Simulation summary

With DFT-r2SCAN, we obtain for a (10-11)-oriented surface of 21R-silicon carbide [R3m] (top layer Si, then C, Si, C and Si, from the bulk band edges) a valence band maximum below the vacuum level of 5.90 eV. Experimentally, SiC (phase not stated) has an ionisation energy of 6.5 eV (approximate value).
Calculations on a Li-on-Sr substitution in double perovskite NbInSr2O6 [P2_1/c] with r2SCAN with HSE06 band edges yield a N_unpaired (q = +1) of 0.00, a N_unpaired (q = 0) of 1 and a N_unpaired (q = -1) of 0.00.
Calculations on the (010) surface of Ba2ErCl7 [P21/c] (ending in Cl over Ba) with r2SCAN+rVV10 yield an outward relaxation of surface Cl atoms relative to the slab center of -0.07 Å.
With r2SCAN+rVV10, we obtain for GaTe (gallium(II) telluride) [C2/m] a calculated monolayer energy gap of 1.28 eV, a calculated minimum vertical band gap of the free-standing layer of 1.69 eV and a calculated SOC-included band gap E_g of the monolayer of 1.25 eV.
Calculations on a (010)-oriented surface of MnV10 [C2/m] (top layer MnV10, then MnV10) with DFT-r2SCAN yield an azimuthally averaged tensile surface stress of 0.4 N/m.
Calculations on an As antisite on the Ga site in Ga8SbAs7 [F-43m] (at (0.13, 0.13, 0.13) on a 16e lattice site) with r2SCAN with HSE06 band edges (remark: further charges may be stable) yield an emission bandwidth at 300 K for hole capture by a center of charge 0 of 0.19 eV.
Calculations on H in an interstitial position in Bi3O2S3 [I4/mmm] (at the allowed chemical potentials that minimize its formation energy) with r2SCAN+rVV10 with HSE06 band edges yield an E_f(q = +1, E_F = E_VBM) of 0.39 eV, an E_f(q = 0, E_F = E_VBM) of 1.23 eV and an E_f(q = -1, E_F = E_VBM) of 2.74 eV.
Calculations on a (21-34)-oriented surface of CaSrO2 [R-3m] (top layer CaSrO2, then CaSrO2, from the bulk band edges) with DFT-HSE06 yield a valence band maximum below the vacuum level of 4.73 eV.